DFT results

Q: What does DFT (LDA) give for Al5 As1 Se4 in No. 71?
A: The E_form is -0.50 eV per atom.

Q: What does hybrid DFT (HSE06) give for Cu4 O8 Pd1 in No. 216?
A: The theoretical bandgap is 0.00 eV.

Q: What does HSE12s give for Ta5Te4 in I4/m?
A: The theoretical bandgap is 0.00 eV.

Q: What does DFT-PBEsol give for a Hf_Nb center (8-fold site) in γ-pentaniobium trisilicide (10% Hf-doped)?
A: The DOS near E_F (about ±0.4 eV) is 0.743 states/eV per atom.

Q: What does optB88-vdW give for the (100) face of Ag1 Sr8 in No. 139 (6.8-Å-thick slab)?
A: The theoretical bandgap is 0.00 eV.

Task: estimate the DFT-PBEsol result for the (001) face of KCl3 (potassium trichloride) in No. 2 (15.2-Å-thick slab).
Answer: E_vac − E_CBM 4.68 eV

Q: What does HISS+SOC give for As3 Cd2 Sb1 Sn2 in No. 5?
A: The theoretical largest spacing between adjacent energy levels near the Fermi level is 0.269 eV and the theoretical highest occupied to lowest unoccupied eigenvalue gap is 0.269 eV.

Q: What does DFT (r2SCAN) give for the (100) face of Ir1 Pt1 in No. 129 (6.8-Å-thick slab)?
A: The WF is 4.99 eV.

Task: estimate the PBEsol+D3(BJ) result for a neutral S vacancy (next to 1 As and 2 In) in a sheet of InAsS3 (20-atom cell) (remark: doubtful).
Answer: E_vac − E_CBM 4.64 eV

Q: What does DFT (r2SCAN) give for Si substituting for N (site 1 of 3) in AlSc4N5 in R-3m (6.67% Si)?
A: The lattice parameter a is 3.204 angstrom, the c-axis lattice parameter is 38.97 angstrom and the volume change per atom is 6.386 %.

Q: What does optB88-vdW give for Mg1 Pt2 Sr1 Ti1 in No. 119?
A: The DOS near E_F (about ±0.4 eV) is 0.908 states/eV per atom.

Q: What does PET-OMat-S (machine-learned potential) give for a neutral N vacancy in Ca6Mg2N in Fm-3m (36-atom cell, from the pure elements)?
A: The E_form is 2.68 eV.

Q: What does hybrid DFT (HSE06) give for a N_i[0] center in Ca1 Ga1 Sc1 in No. 129 (24-atom simulation cell, with respect to the elemental phases) (remark: doubtful: it includes the strain energy of another functional's geometry)?
A: The E_form is -1.32 eV.

Task: estimate the hybrid DFT (HSE06) result for the (100) face of Nb1 W4 in No. 12 (6.5-Å-thick slab).
Answer: DOS near E_F (about ±0.2 eV) 0.773 states/eV per atom

Task: estimate the MACE-MPA-0 (machine-learned potential) result for MnTiF6 (manganese hexafluorotitanate) in No. 225.
Answer: G_Hill 26.46 GPa, Hill-averaged Young's modulus 72.21 GPa, stiffness matrix element C11 174.8 GPa, stiffness matrix element C12 45.69 GPa, stiffness matrix element C44 13.10 GPa and polycrystalline Poisson's ratio ν (Hill average) 0.364

Q: What does BEEF-vdW give for a V_Zn[0] center (site 2 of 3) in Cu4 Mg1 Zn3 in No. 123 (32-atom simulation cell)?
A: The DOS near E_F (about ±0.4 eV) is 0.267 states/eV per atom.

Task: estimate the hybrid DFT (HSE06) result for PdCuIn4 in P4/mmm (remark: doubtful).
Answer: Θ_D (elastic) 240.4 K

Q: What does DFT-PBEsol give for ZrCoC in P-62m?
A: The lowest optical-branch frequency at the BZ center (negative for an imaginary mode) is 147.3 1/cm.

Q: What does PET-OMat-S (machine-learned potential) give for Cs1 S1 Se2 V1 in No. 2?
A: The lowest optical-branch frequency at the BZ center (negative for an imaginary mode) is 40.35 1/cm.

Task: estimate the DFT (LDA) result for a Sn_Te[0] center in Ge1 Se1 Sn1 Te1 in No. 6 (32-atom simulation cell, with respect to the elemental phases) (remark: doubtful: it includes the strain energy of another functional's geometry).
Answer: E_form 1.27 eV

Task: estimate the MACE-MPA-0 (machine-learned potential) result for the (001) surface of NbRh8 in I4/mmm (7.6 Å film).
Answer: surface energy σ 2.39 J/m^2

Task: estimate the DFT (LDA) result for a Te_Nb center in monoclinic wolframite scandium niobate (1 of 4 replaced) (remark: doubtful).
Answer: net spin magnetization integrated over the cell 0.474 Bohr magnetons and max. atomic spin moment m_s 0.089 Bohr magnetons

Task: estimate the SevenNet-0 (machine-learned potential) result for a V_Nb[0] center (next to 1 Ge, 4 Nb, 4 Ni and 4 Si) in Ge1 Nb2 Ni2 Si1 in No. 99 (24-atom simulation cell, with respect to the elemental phases).
Answer: E_form 2.29 eV

Task: estimate the PET-OMat-S (machine-learned potential) result for In substituting for Si in CaIrAl4Si2 in P4/mmm (1 in 8).
Answer: ΔE_sub 0.92 eV

Task: estimate the PBEsol+D3(BJ) result for Br substituting for O (site 1 of 4) in Sr3Sn2O7 in Cmcm (1 in 28) (remark: doubtful: it includes the strain energy of another functional's geometry).
Answer: ΔE_sub 3.90 eV

Task: estimate the BEEF-vdW result for the (110) face of Au1 Ti1 Zn2 in No. 216 (6.6-Å-thick slab).
Answer: DOS near E_F (about ±0.2 eV) 0.795 states/eV per atom

Q: What does MS1 give for a Bi_Ge center (site 2 of 2) in Ge2 La5 Te1 in No. 69 (1 of 8 replaced)?
A: The DOS near E_F (about ±0.4 eV) is 1.083 states/eV per atom.

Q: What does SOGGA11 give for a B_C center in C1 N3 Zr4 in No. 123 (1 of 4 replaced)?
A: The ΔE_sub is 1.27 eV.

Task: estimate the HSE12s result for a V_Hf[0] center (next to 3 C and 3 N) in C2 Hf2 N1 Ta1 in No. 156 (54-atom simulation cell).
Answer: DOS near E_F (about ±0.4 eV) 0.184 states/eV per atom

Task: estimate the PET-OMAD-S (machine-learned potential) result for a V_Ba[0] center (3-fold site) in As1 Ba2 Sb1 Zn1 in No. 11 (30-atom simulation cell, with respect to the elemental phases).
Answer: E_form 4.04 eV

Q: What does r²SCAN-L give for a Sn_Nb center (4-fold site) in Nb3 Si2 in No. 127 (1 of 18 replaced)?
A: The DOS near E_F (about ±0.4 eV) is 0.528 states/eV per atom.

Task: estimate the DFT (LDA) result for CoPdGe4 in R-3m.
Answer: DOS near E_F (about ±0.4 eV) 0.413 states/eV per atom